With DFT-r2SCAN, we obtain for Cu2Nd4O7(101) (space group C2/m, no. 12) a surface energy per unit area of 0.90 J/m2.